Simulation summary

crystal & symmetry & case & method & remark & result \\
\hline
MgMo$_{3}$S$_{4}$ & P-1 & substitutional Se on the S site (SeS) (site 3 of 4), 1 out of 16 & evGW0@PBEsol & - & computed largest energy gap near the Fermi level 1.605 eV; computed energy of the lowest unoccupied state relative to the highest occupied state 1.605 eV \\
monoclinic RhBi$_{2}$ & - & (010) facet, 10.2 Å thick film & WC & - & workfunction 4.29 eV \\
Fe$_{2}$NiGa & F-43m & (110) facet, 8.0 Å thick film & HSE06 & - & workfunction 4.69 eV \\
Ba$_{2}$PdPH & P2$_{1}$/m & (010) facet, 6.6 Å thick film & HSE06 & - & E$_{vac}$ − E$_{CBM}$ 1.55 eV \\
titanium monoaluminide (TiAl) & R-3m & (10-11) facet, 10.0 Å thick film & LDA & doubtful: it includes the strain energy of another functional's geometry & surface energy 1.60 J/m² \\
Cu$_{3}$Sn & P6$_{3}$/mmc & (11-20) facet, 13.7 Å thick film & PBEsol & - & near-Fermi-level density of states (DOS, window half-width ≈ 0.2 eV) 0.338 states/eV per atom \\
Mn$_{6}$CoPt & P4/mmm & neutral Pt antisite on the Co site (PtCo), 32-atom supercell & PBEsol+DMFT & - & largest long-lived d-shell local moment in the paramagnetic state 1.771 μB; maximum equal-time d-shell moment 2.632 μB \\
RuPb$_{2}$ & I4/mcm & - & r²SCAN & - & single-crystal elastic constant C33 150.9 GPa; single-crystal elastic constant C44 39.57 GPa; VRH Poisson's ratio 0.309; longitudinal sound velocity v$_{l}$ (polycrystalline) 3.507 km/s; polycrystalline transverse sound velocity 1.845 km/s; elastic-constant Debye temperature T$_{D}$ 219.9 K \\
Cu2InMnSe4 & I-42m & Mg substituting for In, 1 in 4 & r²SCAN & - & near-Fermi-level density of states (DOS, window half-width ≈ 0.4 eV) 0.412 states/eV per atom; degree of spin polarisation around E$_{F}$ 62.07 %; total spin magnetic moment of the cell 15 μB; largest atomic spin magnetic moment 4.207 μB \\
barium silicide (BaSi$_{2}$) & R-3m & - & r²SCAN & - & cell parameter a 4.023 Å; unit-cell parameter c 33.94 Å \\
V$_{5}$Mo$_{2}$ & - & (100)-oriented slab, slab thickness ca. 9 Å, Miller indices {332} referred to the underlying cubic lattice & PBEsol & - & workfunction 3.89 eV \\
MoRh4 & I4/m & (110) surface, 4.3 Å film & HSE12 & - & computed VBM–CBM gap 0.00 eV \\
ScIn2Ga3N6 & P3m1 & Ge substituting for N (next to 3 Ga and 1 Sc), 1 in 24 & LDA & doubtful & total spin magnetic moment of the cell 0.128 μB; largest atomic spin magnetic moment 0.030 μB \\
BaO$_{8}$Cl$_{2}$ & Fddd & neutral O vacancy defect (VO) (2-fold site), 44-atom supercell & r²SCAN & - & average outward relaxation of the first-neighbor shell around the defect 0.011 Å; maximum host-atom displacement 0.213 Å \\
K$_{4}$NaLiB$_{2}$P$_{4}$ & Cm & - & r²SCAN & - & bulk modulus B 23 GPa \\
Au3Sb2 & R-3m & (11-20) surface, 4.0 Å film & r²SCAN & - & workfunction 4.59 eV \\